Calculated properties

compound & space group & theory & remark & result \\
\hline
CuNbO₈P₂ & P2₁/m & DFT-r2SCAN & - & electron effective mass m* parallel to the reciprocal axis a* 3.8 mₑ; me*[010] 14 mₑ; c-axis electron effective mass 17 mₑ \\
CuNO₃ & R3̄c & DFT-r2SCAN & - & bulk-to-shear modulus ratio 3.68; longitudinal wave velocity 5.03 km s⁻¹; transverse elastic wave velocity vt 2.24 km s⁻¹; Debye velocity 2.53 km s⁻¹; Debye temperature 351 K; κL,min 1.1 W/(m K) \\
CoFe₄ & R3̄m & DFT-r2SCAN & - & shear elastic modulus 96.2 GPa; Young's modulus 247 GPa; negative ratio of transverse to axial strain 0.28; crystallographic density Dx 8.13 g/cc; B 190 GPa; universal anisotropy index A^U 0.52 \\
Al₄AuGe₂Sr & R3̄m & DFT-r2SCAN & - & free-carrier plasma frequency 3.34 eV; root-mean-square Fermi velocity 7.50 ×10⁵ m/s; product of resistivity and mean free path 34.7 ×10⁻¹⁶ Ω m²; ωp,min 2.65 eV; Drude plasma energy (maximum over directions) 3.64 eV; electrical resistivity times electron mean free path (ρ·λ) for transport along the best axis 28.8 ×10⁻¹⁶ Ω m² \\
Al₈Hf₃Zr & R3m & DFT-r2SCAN & - & free-carrier plasma frequency 1.91 eV; root-mean-square Fermi velocity 3.46 ×10⁵ m/s; product of resistivity and mean free path 54.9 ×10⁻¹⁶ Ω m²; ωp,min 1.91 eV; Drude plasma energy (maximum over directions) 1.92 eV; electrical resistivity times electron mean free path (ρ·λ) for transport along the best axis 54.8 ×10⁻¹⁶ Ω m² \\
NPtSc₃ & Pm3̄m & DFT-r2SCAN & - & average Bader volume per Sc atom 10.7 Å³; average Bader volume per Pt atom 36.5 Å³; average Bader volume per N atom 13.4 Å³ \\
C5H12ClNO & P21/c & r2SCAN+rVV10 & - & H–O nearest-neighbor distance 0.98 Å; H–N nearest-neighbor distance 1.03 Å; C–H nearest-neighbor distance 1.09 Å; H–Cl nearest-neighbor distance 2.13 Å \\
LaAg & Pnma & DFT-r2SCAN & - & free-carrier plasma frequency 2.36 eV; root-mean-square Fermi velocity 3.20 ×10⁵ m/s; product of resistivity and mean free path 30.8 ×10⁻¹⁶ Ω m²; ωp,min 2.16 eV; Drude plasma energy (maximum over directions) 2.55 eV; electrical resistivity times electron mean free path (ρ·λ) for transport along the best axis 29.3 ×10⁻¹⁶ Ω m² \\
In₄PtRh & P4/mmm & DFT-r2SCAN & metallic, and in good metals electrons carry most of the heat & bulk-to-shear modulus ratio 3.43; longitudinal wave velocity 3.91 km s⁻¹; transverse elastic wave velocity vt 1.79 km s⁻¹; Debye velocity 2.02 km s⁻¹; Debye temperature 216 K; κL,min 0.54 W/(m K) \\
Fr₂O₅Pu & P4/mmm & r2SCAN+U & - & magnetic moment 0.0 μB per atom \\
Na3PuI6 & C2 & r2SCAN+U & - & Pu–I nearest-neighbor distance 3.12 Å; Na–I nearest-neighbor distance 3.20 Å \\
Sr2PdPt3Sn4 & P-4m2 & DFT-r2SCAN & - & calculated band gap including spin-orbit coupling 0.00 eV \\
Mg₅PtZn₄ & P4/mmm & DFT-r2SCAN & - & free-carrier plasma frequency 6.90 eV; root-mean-square Fermi velocity 10.6 ×10⁵ m/s; product of resistivity and mean free path 11.6 ×10⁻¹⁶ Ω m²; ωp,min 5.27 eV; Drude plasma energy (maximum over directions) 7.59 eV; electrical resistivity times electron mean free path (ρ·λ) for transport along the best axis 10.0 ×10⁻¹⁶ Ω m² \\
Bi₃Ga₂In₄ & P1̄ & r2SCAN+rVV10 & - & C45 -0.7 GPa; C46 -0.1 GPa; C56 -1.6 GPa \\
As₂NiO₆ & P3̄1m & r2SCAN+U & - & modulus of the arsenic nuclear quadrupole coupling e²Qq/h 16.3 MHz; maximum arsenic nuclear quadrupole resonance (NQR) frequency 8.15 MHz; principal EFG component Vzz at the O site -13.7 ×10²¹ V/m²; EFG asymmetry parameter η at the O site 0.42; modulus of the oxygen nuclear quadrupole coupling e²Qq/h 8.51 MHz; maximum oxygen nuclear quadrupole resonance (NQR) frequency 2.47 MHz \\
Ca₂Ge₂NiRu & P4̄m2 & DFT-r2SCAN & - & real dielectric function ε1(633 nm) -1.9; ε2 at 633 nm 14 \\
CeN₈Na₄Np₃ & R3̄m & DFT-r2SCAN & - & magnetic moment 0.3 μB per atom \\
Nd2Ni12As7 & P-6 & DFT-r2SCAN & - & Nd 5d projected DOS at the Fermi level (states/eV per Nd atom) 0.46; Ni 3d projected DOS at the Fermi level (states/eV per Ni atom) 0.55; As 4s projected DOS at the Fermi level (states/eV per As atom) 0.022; As 4p projected DOS at the Fermi level (states/eV per As atom) 0.26 \\
Ag₂NaS₄Sb & I4̄2m & DFT-HSE06 & - & calculated energy gap 1.8 eV \\
CHf₄In₂N & P3̄m1 & DFT-r2SCAN & - & average Bader volume per Hf atom 14.4 Å³; average Bader volume per In atom 26.7 Å³; average Bader volume per C atom 13.9 Å³; average Bader volume per N atom 12.3 Å³ \\
La₂MgNi₃P₄ & P4̄m2 & DFT-r2SCAN & - & Ni–P nearest-neighbor distance 2.29 Å; Mg–P nearest-neighbor distance 2.51 Å; La–P nearest-neighbor distance 3.06 Å \\
S₈Sc₆Zr & Fm3̄m & DFT-r2SCAN & - & avg. Im ε_inter for λ from 800 to 2500 nm 11 \\
AgCd₂O₈P₂ & P1̄ & DFT-r2SCAN & - & principal EFG component Vzz at the Ag site -1.60 ×10²¹ V/m²; EFG asymmetry parameter η at the Ag site 0.92; principal EFG component Vzz at the Cd site 5.78 ×10²¹ V/m²; EFG asymmetry parameter η at the Cd site 0.95; principal EFG component Vzz at the P site -1.64 ×10²¹ V/m²; EFG asymmetry parameter η at the P site 0.47 \\
CsCuInP6O18 & P-1 & r2SCAN+U & - & magnetic moment 0.0 μB per atom \\